DFT results

β-gallium sesquioxide, Cᵢ center, charge state +2 | r2SCAN meta-GGA (remark: such values missed their lab check, which had only other elements) | ΔEB(Ga 2p) w.r.t. perfect bulk (initial-state approx., 1 atom, 2.0 Å from defect center): 0.87 eV | Ga 2p binding energy shift from the defect-free crystal in the initial-state approximation, for one atom 2.8 Å from the defect centre (lower value of 2 site types at this distance): 0.99 eV | gallium 2p initial-state chemical shift in binding energy, referenced to the perfect lattice and averaged over the 2 atoms in the higher-valued of 2 distinct sets lying 2.8 Å from the centre of the defect: 1.19 eV | ΔEB(Ga 2p) w.r.t. perfect bulk (initial-state approx., 1 atom, 3.0 Å from defect center): 0.66 eV | Ga 2p binding energy shift from the defect-free crystal in the initial-state approximation, for one atom 3.2 Å from the defect centre (lower value of 2 site types at this distance): 0.73 eV | Ga 2p BE shift vs. defect-free bulk in the initial-state approximation (single atom 3.2 Å from the defect centre, higher-valued of 2 environments at this distance): 0.94 eV
wurtzite gallium mononitride, B_Ga center, charge state 0 | r2SCAN meta-GGA (remark: such values missed their lab check, which had only other elements) | mean initial-state Ga 2p binding energy shift of 12 atoms at 3.1 Å from the defect centre, relative to the pristine crystal: 0.07 eV
InGaZnO4 (P2/m), Nb on Ga's site, Ga and Zn ordered in rows, charge +2 | r2SCAN meta-GGA (remark: such values missed their lab check, which had only other elements) | ΔEB(Ga 2p) w.r.t. perfect bulk (initial-state approx., 1 atom, 3.3 Å from defect center): 0.92 eV | mean initial-state Zn 2p binding energy shift of 2 atoms at 3.3 Å from the defect centre, relative to the pristine crystal: 0.93 eV | mean initial-state Ga 2p binding energy shift of 2 atoms at 3.4 Å from the defect centre, relative to the pristine crystal: 0.79 eV | mean initial-state Zn 2p binding energy shift of 4 atoms at 3.4 Å from the defect centre, relative to the pristine crystal: 0.83 eV | ΔEB(In 3d) w.r.t. perfect bulk (initial-state approx., 1 atom, 3.7 Å from defect center): 0.65 eV
cubic gallium monoarsenide, Y_Ga center, charge state 0 | r2SCAN meta-GGA (remark: such values missed their lab check, which had only other elements; one k-point can split like atoms by about 0.3 eV) | mean initial-state Ga 2p binding energy shift of 11 atoms at 4.1 Å from the defect centre, relative to the pristine crystal: -0.01 eV
CuAu-type InGaAs₂, Va_Ga-Va_As complex, ordered model with indium and gallium on alternate (001) planes (actual alloy mostly disordered), defect charge -2 | r2SCAN meta-GGA (remark: such values missed their lab check, which had only other elements; one k-point can split like atoms by about 0.3 eV) | ΔEB(Ga 2p) w.r.t. perfect bulk (initial-state approx., 1 atom, 5.2 Å from defect center): -0.66 eV